Relaxed structures from a DFT study of these cases:
- atomic P on the Pd(111) surface; 1.7 P atoms/nm²
- subsurface interstitial P under the Pd(111) surface; 1.7 P atoms/nm²
- inward diffusion of P at the Pd(111) surface; 1.7 P atoms/nm²
- outward diffusion of P at the Pd(111) surface; 1.7 P atoms/nm²
- the transition state for diffusion of P into the Pd(111) surface; 1.7 P atoms/nm²

They can include metastable forms, forms that only their symmetry keeps from distorting, and reference structures, such as a clean host or a free molecule. Many lattices were held, and may come from another functional. Learned potentials proposed many of the starting structures, and made any amorphous part.

A slab (1 P and 54 Pd atoms), relaxed in rev-vdW-DF2 with the first 18 atoms held:
55
Lattice="8.2915 0 0 -4.1457 7.1806 0 0 0 24.8" pbc="T T F"
Pd 0 1.596 5.5
Pd 2.764 1.596 5.5
Pd 5.528 1.596 5.5
Pd -1.382 3.989 5.5
Pd 1.382 3.989 5.5
Pd 4.146 3.989 5.5
Pd -2.764 6.383 5.5
Pd 0 6.383 5.5
Pd 2.764 6.383 5.5
Pd 1.382 0.798 7.757
Pd 4.146 0.798 7.757
Pd 6.91 0.798 7.757
Pd 0 3.191 7.757
Pd 2.764 3.191 7.757
Pd 5.528 3.191 7.757
Pd -1.382 5.585 7.757
Pd 1.382 5.585 7.757
Pd 4.146 5.585 7.757
Pd 5.528 0.001 10.007
Pd 8.29 -0.001 9.993
Pd -1.383 2.395 10.006
Pd 1.382 2.396 9.993
Pd 4.147 2.395 10.006
Pd -2.764 4.786 10.006
Pd 0 4.787 10.007
Pd 2.764 4.787 10.007
Pd -1.38 7.18 9.993
Pd 0.001 1.596 12.239
Pd 2.764 1.596 12.239
Pd -2.764 6.384 12.239
Pd 5.528 1.598 12.266
Pd -1.383 3.989 12.266
Pd 1.382 3.987 12.254
Pd 4.147 3.989 12.266
Pd -0.003 6.385 12.255
Pd 2.766 6.385 12.254
Pd 1.382 0.799 14.486
Pd 4.142 0.799 14.511
Pd 6.914 0.799 14.511
Pd 0.002 3.189 14.511
Pd 2.762 3.189 14.511
Pd 5.528 3.192 14.525
Pd -1.384 5.589 14.511
Pd 1.382 5.586 14.499
Pd 4.148 5.589 14.511
Pd 0.015 0.009 16.766
Pd 2.749 0.009 16.766
Pd 5.528 0.058 16.805
Pd -1.38 2.393 16.794
Pd 1.382 2.377 16.766
Pd 4.144 2.393 16.794
Pd -2.763 4.79 16.794
Pd -0.049 4.76 16.806
Pd 2.814 4.759 16.805
P 1.383 5.586 18.294

A slab (1 P and 54 Pd atoms), relaxed in rev-vdW-DF2 with the first 18 atoms held:
55
Lattice="8.2915 0 0 -4.1457 7.1806 0 0 0 24.8" pbc="T T F"
Pd 0 1.596 5.5
Pd 2.764 1.596 5.5
Pd 5.528 1.596 5.5
Pd -1.382 3.989 5.5
Pd 1.382 3.989 5.5
Pd 4.146 3.989 5.5
Pd -2.764 6.383 5.5
Pd 0 6.383 5.5
Pd 2.764 6.383 5.5
Pd 1.382 0.798 7.757
Pd 4.146 0.798 7.757
Pd 6.91 0.798 7.757
Pd 0 3.191 7.757
Pd 2.764 3.191 7.757
Pd 5.528 3.191 7.757
Pd -1.382 5.585 7.757
Pd 1.382 5.585 7.757
Pd 4.146 5.585 7.757
Pd 2.765 0.001 9.993
Pd 5.527 0 10.007
Pd 8.29 0.001 9.994
Pd -1.383 2.393 10.007
Pd 1.381 2.395 10.009
Pd 4.146 2.393 10.007
Pd 0.001 4.786 10.009
Pd 2.762 4.786 10.009
Pd 5.527 4.786 9.993
Pd -2.765 6.383 12.226
Pd -0.001 1.594 12.257
Pd 2.764 1.594 12.257
Pd 5.527 1.596 12.262
Pd -1.384 3.99 12.257
Pd 1.381 3.99 12.272
Pd 4.147 3.99 12.257
Pd -0.002 6.385 12.256
Pd 2.764 6.385 12.257
Pd 1.381 0.794 14.508
Pd 4.144 0.797 14.51
Pd 6.911 0.798 14.51
Pd -0.001 3.191 14.515
Pd 2.764 3.191 14.515
Pd 5.527 3.194 14.51
Pd -1.386 5.588 14.508
Pd 1.381 5.587 14.515
Pd 4.149 5.587 14.508
Pd -0.001 0.002 16.781
Pd 2.765 0.002 16.781
Pd 5.527 0.02 16.775
Pd 1.382 2.346 16.819
Pd 4.162 2.385 16.775
Pd 6.893 2.386 16.775
Pd -2.764 4.788 16.78
Pd -0.042 4.812 16.819
Pd 2.805 4.813 16.819
P 1.382 3.99 18.322

A slab (1 P and 54 Pd atoms), relaxed in rev-vdW-DF2 with the first 18 atoms held:
55
Lattice="8.2915 0 0 -4.1457 7.1806 0 0 0 24.8" pbc="T T F"
Pd 0 1.596 5.5
Pd 2.764 1.596 5.5
Pd 5.528 1.596 5.5
Pd -1.382 3.989 5.5
Pd 1.382 3.989 5.5
Pd 4.146 3.989 5.5
Pd -2.764 6.383 5.5
Pd 0 6.383 5.5
Pd 2.764 6.383 5.5
Pd 1.382 0.798 7.757
Pd 4.146 0.798 7.757
Pd 6.91 0.798 7.757
Pd 0 3.191 7.757
Pd 2.764 3.191 7.757
Pd 5.528 3.191 7.757
Pd -1.382 5.585 7.757
Pd 1.382 5.585 7.757
Pd 4.146 5.585 7.757
Pd 2.763 0 10.007
Pd 5.522 0.003 9.997
Pd 8.288 0.002 10.003
Pd 1.38 2.396 10.004
Pd 4.148 2.393 9.987
Pd 6.904 2.397 9.997
Pd -2.764 4.788 10.007
Pd -0.003 4.789 10.013
Pd 2.761 4.788 10.004
Pd -0.012 1.602 12.247
Pd 2.773 1.599 12.245
Pd 4.148 3.98 12.245
Pd 2.753 6.39 12.247
Pd 5.523 1.599 12.253
Pd -1.388 3.994 12.273
Pd 1.383 3.989 12.262
Pd -2.764 6.383 12.261
Pd -0.007 6.386 12.273
Pd 4.158 0.79 14.547
Pd 6.919 0.792 14.526
Pd 1.388 0.858 14.502
Pd 0.009 3.197 14.518
Pd 2.776 3.184 14.516
Pd 5.541 3.184 14.547
Pd 4.097 5.549 14.502
Pd 1.381 5.574 14.518
Pd -1.354 5.569 14.598
P -2.894 6.458 16.061
Pd -1.3 2.349 16.781
Pd 1.441 2.342 16.811
Pd 4.19 2.366 16.784
Pd 0.098 4.73 16.829
Pd 2.838 4.761 16.81
Pd 1.46 7.131 16.781
Pd 2.968 0.015 17.219
Pd 5.615 4.6 17.216
Pd 8.177 0.065 17.551

A slab (1 P and 54 Pd atoms), relaxed in rev-vdW-DF2 with the first 18 atoms held:
55
Lattice="8.2915 0 0 -4.1457 7.1806 0 0 0 24.8" pbc="T T F"
Pd 0 1.596 5.5
Pd 2.764 1.596 5.5
Pd 5.528 1.596 5.5
Pd -1.382 3.989 5.5
Pd 1.382 3.989 5.5
Pd 4.146 3.989 5.5
Pd -2.764 6.383 5.5
Pd 0 6.383 5.5
Pd 2.764 6.383 5.5
Pd 1.382 0.798 7.757
Pd 4.146 0.798 7.757
Pd 6.91 0.798 7.757
Pd 0 3.191 7.757
Pd 2.764 3.191 7.757
Pd 5.528 3.191 7.757
Pd -1.382 5.585 7.757
Pd 1.382 5.585 7.757
Pd 4.146 5.585 7.757
Pd -1.383 2.395 9.987
Pd 1.38 2.391 10.004
Pd 4.146 2.392 10.004
Pd 0 4.783 10.001
Pd 2.763 4.784 10.009
Pd 5.526 4.783 10.001
Pd -1.383 7.177 10.003
Pd 1.382 7.178 10.006
Pd 4.144 7.178 10.006
Pd -1.384 3.989 12.249
Pd -0.008 1.597 12.252
Pd 2.762 1.594 12.251
Pd 5.531 1.596 12.251
Pd 1.38 3.983 12.264
Pd 4.144 3.983 12.264
Pd -2.764 6.375 12.256
Pd -0.004 6.374 12.255
Pd 2.762 6.383 12.264
Pd 1.343 0.799 14.508
Pd 4.178 0.799 14.505
Pd 6.906 0.793 14.533
Pd -0.015 3.205 14.517
Pd 2.76 3.211 14.539
Pd 5.535 3.204 14.517
Pd -1.385 5.604 14.541
Pd 1.384 5.581 14.517
Pd 4.137 5.581 14.517
P 2.763 0.855 16.26
Pd 0.039 0.01 16.82
Pd 5.473 0.011 16.819
Pd 6.904 2.386 16.778
Pd -0.003 4.789 16.774
Pd 5.519 4.789 16.772
Pd 2.757 4.862 16.797
Pd 1.336 2.474 16.911
Pd 4.182 2.478 16.912
Pd -1.392 6.732 17.964

A slab (1 P and 54 Pd atoms), relaxed in rev-vdW-DF2 with the first 18 atoms held:
55
Lattice="8.2915 0 0 -4.1457 7.1806 0 0 0 24.8" pbc="T T F"
Pd 0 1.596 5.5
Pd 2.764 1.596 5.5
Pd 5.528 1.596 5.5
Pd -1.382 3.989 5.5
Pd 1.382 3.989 5.5
Pd 4.146 3.989 5.5
Pd -2.764 6.383 5.5
Pd 0 6.383 5.5
Pd 2.764 6.383 5.5
Pd 1.382 0.798 7.757
Pd 4.146 0.798 7.757
Pd 6.91 0.798 7.757
Pd 0 3.191 7.757
Pd 2.764 3.191 7.757
Pd 5.528 3.191 7.757
Pd -1.382 5.585 7.757
Pd 1.382 5.585 7.757
Pd 4.146 5.585 7.757
Pd -1.364 2.407 9.998
Pd 1.364 2.407 9.997
Pd 4.147 2.394 9.984
Pd -2.743 4.797 9.997
Pd 0 4.787 10.039
Pd 2.743 4.797 9.997
Pd -1.379 7.158 9.997
Pd 1.38 7.159 9.998
Pd 0.001 0 10.052
Pd 2.659 1.535 12.194
Pd 5.633 1.536 12.198
Pd 4.147 4.112 12.194
Pd 0.001 1.604 12.342
Pd -1.371 3.995 12.333
Pd 1.374 3.995 12.334
Pd -2.756 6.379 12.341
Pd 0.001 6.373 12.333
Pd 2.758 6.38 12.341
P 4.143 2.396 13.536
Pd 1.377 0.795 14.65
Pd 6.924 0.793 14.65
Pd 0.003 3.174 14.629
Pd -1.395 5.596 14.628
Pd 1.401 5.596 14.627
Pd 4.149 5.598 14.649
Pd 4.15 0.665 14.843
Pd 2.65 3.261 14.848
Pd 5.647 3.259 14.841
Pd 0.005 0.005 16.917
Pd 0.006 4.792 16.874
Pd -1.354 2.378 17.026
Pd 1.362 2.377 17.031
Pd -2.765 4.822 17.024
Pd 2.775 4.824 17.029
Pd -1.407 7.175 17.027
Pd 1.417 7.175 17.027
Pd 4.151 2.398 17.052

A slab (1 P and 54 Pd atoms), relaxed in rev-vdW-DF2 with the first 18 atoms held:
55
Lattice="8.2915 0 0 -4.1457 7.1806 0 0 0 24.8" pbc="T T F"
Pd 0 1.596 5.5
Pd 2.764 1.596 5.5
Pd 5.528 1.596 5.5
Pd -1.382 3.989 5.5
Pd 1.382 3.989 5.5
Pd 4.146 3.989 5.5
Pd -2.764 6.383 5.5
Pd 0 6.383 5.5
Pd 2.764 6.383 5.5
Pd 1.382 0.798 7.757
Pd 4.146 0.798 7.757
Pd 6.91 0.798 7.757
Pd 0 3.191 7.757
Pd 2.764 3.191 7.757
Pd 5.528 3.191 7.757
Pd -1.382 5.585 7.757
Pd 1.382 5.585 7.757
Pd 4.146 5.585 7.757
Pd 0 0.001 9.982
Pd 2.783 0.014 9.996
Pd 5.511 0.013 9.998
Pd 1.401 2.403 10
Pd 4.146 2.394 10.036
Pd 6.891 2.402 10
Pd 2.766 4.766 9.999
Pd 5.526 4.764 9.996
Pd 0 4.788 10.052
Pd 0 1.711 12.201
Pd -2.658 6.324 12.189
Pd 2.663 6.327 12.197
Pd 2.773 1.602 12.331
Pd 5.517 1.603 12.33
Pd -1.386 3.986 12.34
Pd 1.389 3.986 12.341
Pd 4.147 3.982 12.331
Pd 0.002 6.391 12.34
P -4.136 7.17 13.546
Pd 4.146 0.782 14.624
Pd 0 3.209 14.65
Pd 2.747 3.205 14.623
Pd 5.545 3.206 14.624
Pd -1.376 5.586 14.648
Pd 1.373 5.584 14.65
Pd 6.797 0.869 14.839
Pd 1.497 0.873 14.851
Pd 4.143 5.451 14.861
Pd 4.144 2.403 16.867
Pd -0.002 4.795 16.917
Pd -1.377 2.43 17.026
Pd 1.374 2.434 17.032
Pd -2.731 4.783 17.038
Pd 2.729 4.783 17.04
Pd -1.358 7.166 17.031
Pd 1.358 7.168 17.026
Pd -0.002 0.008 17.062

A slab (1 P and 54 Pd atoms), relaxed in rev-vdW-DF2 with the first 18 atoms held:
55
Lattice="8.2915 0 0 -4.1457 7.1806 0 0 0 24.8" pbc="T T F"
Pd 0 1.596 5.5
Pd 2.764 1.596 5.5
Pd 5.528 1.596 5.5
Pd -1.382 3.989 5.5
Pd 1.382 3.989 5.5
Pd 4.146 3.989 5.5
Pd -2.764 6.383 5.5
Pd 0 6.383 5.5
Pd 2.764 6.383 5.5
Pd 1.382 0.798 7.757
Pd 4.146 0.798 7.757
Pd 6.91 0.798 7.757
Pd 0 3.191 7.757
Pd 2.764 3.191 7.757
Pd 5.528 3.191 7.757
Pd -1.382 5.585 7.757
Pd 1.382 5.585 7.757
Pd 4.146 5.585 7.757
Pd 2.761 0.001 10.017
Pd -1.383 2.398 9.992
Pd 1.386 2.394 10.004
Pd 4.134 2.401 9.984
Pd -2.765 4.789 10.017
Pd 0 4.787 10.008
Pd 2.766 4.783 10.004
Pd -4.142 7.178 10.003
Pd 1.378 7.179 9.992
Pd 0.02 1.597 12.232
Pd 5.5 1.612 12.202
Pd 2.773 6.366 12.232
Pd 2.758 1.591 12.284
Pd -1.373 3.984 12.263
Pd 1.398 3.98 12.264
Pd 4.147 3.998 12.284
Pd -2.761 6.382 12.301
Pd 0.009 6.378 12.263
Pd 6.867 0.824 14.365
Pd 4.17 0.771 14.512
Pd 0.064 3.171 14.512
Pd 5.564 3.185 14.512
Pd -1.316 5.548 14.531
Pd 1.433 5.541 14.512
Pd 1.403 0.765 14.626
Pd 2.812 3.165 14.565
Pd 4.185 5.586 14.629
P 8.004 0.172 16.19
Pd -1.162 2.264 16.809
Pd 4.333 2.286 16.784
Pd -2.533 4.64 16.817
Pd 0.209 4.668 16.791
Pd -1.139 7.055 16.817
Pd 1.608 7.056 16.808
Pd 1.58 2.255 16.885
Pd 2.983 4.683 16.885
Pd -3.523 6.82 18.063
